Computed values

| Crystal | Space group | System | Theory | Result |
|---|---|---|---|---|
| rhombohedral Cl₄Cs₆O | R3̄c, #167 | (0001) biaxial strain, ε = -2% | DFT-PBE | E_strained − E_unstrained 2.293 meV per atom; half-trace of the in-plane stress tensor (compression negative) -0.457 GPa |
| half-Heusler MgCuSb | F-43m | - | DFT-r2SCAN | N(E) within ~0.2 eV of EF 0.100 states/eV per atom |
| monoclinic Pb₇Se₆Te | C2/m, #12 | - | PET-OMat-S (machine-learned potential) | G_Hill 22.00 GPa; isotropic Young's modulus in the Voigt–Reuss–Hill (VRH) scheme 56.35 GPa; Poisson's ratio from the Hill-averaged bulk and shear moduli 0.281; isotropic aggregate VP 3.020 km/s; transverse wave speed cT in a polycrystalline solid 1.667 km/s; Debye temperature from elastic constants 176.6 K |
| LaNi4Ga | P-6m2 | - | DFT-PBEsol | calculated density 8.470 g/cc; mean nearest-neighbour distance 2.500 Å; length of lattice vector a 5.115 Å; c-axis lattice parameter 3.837 Å; average distance from the Ga site to its 6 nearest neighbors 2.439 Å |